When La(SO4)Cl (P2_1/c, no. 14) is calculated with HSE06, the calculated band-gap energy is 6.50 eV.

When NbAg2Zn3 (P4/mmm, no. 123) is calculated with r2SCAN, the interband contribution to ε2 at 0.5 eV is 53, the interband contribution to ε2 at 0.75 eV is 47, the interband contribution to ε2 at 1 eV is 33, the interband contribution to ε2 at 1.25 eV is 25, the interband contribution to ε2 at 1.5 eV is 19 and the interband contribution to ε2 at 2 eV is 16.